B3LYP-D4/C-PCM with no outer waters predicts that [IrCl(OH)(H2O)4]⁺(aq) (singlet state, octahedral geometry) has a highest harmonic wavenumber of 3780 cm-1.